{"formula": "SrCuSn", "sg": "P6₃/mmc", "case": "using the SrCuGe cell parameters", "xc": "BEEF-vdW", "D(E) averaged from about 0.2 eV below to about 0.2 eV above EF [states/eV per atom]": 0.719}
{"formula": "Ru₃Mo₃Al₂", "sg": "R32", "xc": "rev-vdW-DF2", "D(E) averaged from about 0.2 eV below to about 0.2 eV above EF [states/eV per atom]": 0.824}